Computed values

Formula & Case & Method & Remark & Smallest-magnitude principal component of A(²⁷Al) [MHz] & ²⁷Al principal hyperfine constant Aii (middle in magnitude) [MHz] & Aluminum-27 A-tensor principal value with the largest magnitude [MHz] \\
\hline
w-AlN & Pt_{Al} center, charge -2, spin 1/2, about C1 symmetry, nucleus: Al with 4 N at 1.88 to 1.89 Å, 5.08 Å from the atom with the most spin & DFT-HSE06 & the isotropic part lacks core polarization & 7.28 & 7.32 & 9.78 \\
sapphire (Al2O3) & Ca_{Al}–Zr_{Al} complex, charge -1, spin 1/2, about C3 symmetry, nucleus: Al with 6 O at 1.84 to 2.01 Å, 3.53 Å from the atom with the most spin, mean of 3 alike & DFT-HSE06 & the isotropic part lacks core polarization & 3.26 & 3.44 & 5.15 \\